DFT results

1. Mo2Se2TeS, Ta_Mo (next to 2 Mo, 2 S, 3 Se and 1 Te) in a sheet, substituted fraction x = 1/12: SevenNet-l3i5 (machine-learned potential) substitutional energy -1.35 eV
2. ordered Mo0.5W0.5O3 in P4mm, H_O (next to 1 W), with 8.33% hydrogen: PBE (remark: doubtful) lattice parameter c 4.067 Å, average distance from the dopant site to its nearest neighbor 1.757 Å
3. galena (lead sulfide): HSEsol theoretical VBM–CBM gap 0.81 eV [experiment: band gap = 0.39 eV (300 K)]
4. Cr3FeO6 in R3, neutral Fe interstitial, 40-atom cell: PBE maximum atomic displacement in the host lattice 0.371 Å